DFT (r2SCAN) predicts that ordered Hf0.5Zr1.5Ga (space group Fmm2, #42) has a volume per atom of 20.1 Å³/atom.
DFT (r2SCAN) predicts that Mn3Pd2Pt3 (space group Cmmm, #65) has a 3d-projected electron count per Mn site in the occupied bands of 5.5, an occupied Mn 3d band centre relative to EF of -3.06 eV, a 4d-projected electron count per Pd site in the occupied bands of 9.3, an occupied Pd 4d band centre relative to EF of -3.05 eV, a 5d-projected electron count per Pt site in the occupied bands of 9.1 and an occupied Pt 5d band centre relative to EF of -3.16 eV.
DFT (r2SCAN) gives LaMgAuSi2 (space group I-4m2, #119) an orbital-resolved DOS at EF for La 5d (eV⁻¹ per La atom) of 0.46, an orbital-resolved DOS at EF for La 4f (eV⁻¹ per La atom) of 0.13, an orbital-resolved DOS at EF for Au 5d (eV⁻¹ per Au atom) of 0.079 and an orbital-resolved DOS at EF for Si 3p (eV⁻¹ per Si atom) of 0.22.
r2SCAN+U+rVV10 gives CdMn3Br8 (space group R-3m, #166) a mean net atomic charge of Cd from Bader analysis of 1.08 e, a mean net atomic charge of Mn from Bader analysis of 1.35 e and a mean net atomic charge of Br from Bader analysis of -0.64 e.
DFT (r2SCAN) predicts that Mg2In6Ga (space group C2/m, #12) has a ratio of absorption cross-section to particle volume for a small sphere suspended in water at wavelengths of 400 to 700 nm of 3.4 μm²/μm³ and a ratio of absorption cross-section to particle volume for a small sphere suspended in water at wavelengths of 700 to 1350 nm of 0.95 μm²/μm³.
DFT (r2SCAN) gives Co2PdPtGe2 (space group P4mm, #99) a minimum Co–Ge interatomic distance of 2.39 Å, a minimum Pd–Ge interatomic distance of 2.44 Å and a minimum Pt–Ge interatomic distance of 2.47 Å.
r2SCAN+U gives Mg2CrV3O8 (space group R-3) a principal EFG component Vzz at the Mg site of 0.29 ×10²¹ V/m², an asymmetry parameter of the electric field gradient at Mg of 0.00, a Mg quadrupolar coupling constant CQ (absolute value) of 1.39 MHz, a highest pure quadrupole resonance frequency of magnesium of 0.418 MHz, a principal EFG component Vzz at the Cr site of -0.12 ×10²¹ V/m² and an asymmetry parameter of the electric field gradient at Cr of 0.00.
r2SCAN+rVV10 predicts that Li2BeBr4 (space group I-42m, #121) has a mh (∥ ab) of 1.9 m_e and a mh* (∥ c) of 1.1 m_e.
DFT (r2SCAN) gives K2NiP2 (space group Cmcm, #63) a CBM effective mass of 1.50 m_e.
r2SCAN+rVV10 predicts that AuSnTe3 (space group P-1) has a theoretical energy gap including spin-orbit interaction of 0.00 eV.
r2SCAN+rVV10 predicts that InV4Te8 (space group F-43m, #216) has a magnetization of 0.23 T and a spin polarization at the Fermi level of 86 %.
DFT (r2SCAN) gives W7Mo (space group R-3m) a Bader volume averaged over W sites of 16.0 Å^3 and a Bader volume averaged over Mo sites of 14.8 Å^3.
r2SCAN+rVV10 gives AgIn3Se5 (space group P1, #1) a Bader volume averaged over Ag sites of 23.7 Å^3, a Bader volume averaged over In sites of 21.0 Å^3 and a Bader volume averaged over Se sites of 32.9 Å^3.
GW (G0W0 from HSE06) gives HgCdTeSe (space group R3m, #160) a theoretical bandgap of 0.59 eV.
DFT (r2SCAN) predicts that ordered AmSe1.75S0.25 (space group P1, #1) has an occupied S 3p band centre relative to EF of -2.75 eV.
DFT (r2SCAN) predicts that LaYRhGa (space group Amm2) has an electronic DOS at the Fermi energy of 0.77 per eV per atom.